Calculated properties

Crystal, Symmetry, Case, Method, Result
hP12-WB2, P63/mmc, "neutral B vacancy (site 2 of 3), 48-atom cell", GGA-PBE, density of states within about 0.4 eV of the Fermi level 0.276 states/eV per atom
RhAl2, P4/mmm, "neutral Rh vacancy, 24-atom cell", GGA-PBE, density of states within about 0.4 eV of the Fermi level 0.412 states/eV per atom
Fe3Sn, Fm-3m, "Pb substituting for Sn, 1 in 8", DFT-LDA, density of states within about 0.4 eV of the Fermi level 0.939 states/eV per atom; spin polarisation near the Fermi level -32.27 %; net spin moment of the cell 47.51 μB; largest spin moment on one atom 2.498 μB
MnP-type PdGe (010) surface, -, 3.6 Å slab, GGA-PBEsol, density of states within about 0.4 eV of the Fermi level 0.581 states/eV per atom
orthorhombic In3AgAu7Ni5, Amm2, "substitutional aluminum on the indium site (next to 10 Au and 2 Ni), substitution level 1/6", GGA-PBE, density of states within about 0.4 eV of the Fermi level 0.623 states/eV per atom
tetragonal Hf2MgCaP4, P4/mmm, "neutral antisite calcium on the hafnium sublattice, 64-site supercell", r2SCAN+D3(BJ), density of states within about 0.4 eV of the Fermi level 0.251 states/eV per atom
cubic Si7C, P-43m, -, optB88-vdW, density of states within about 0.4 eV of the Fermi level 0.050 states/eV per atom
trigonal TiHf2CN2, P3m1, "substitutional sulfur on the carbon site, substitution level 1/4", DFT-LDA, density of states within about 0.4 eV of the Fermi level 0.311 states/eV per atom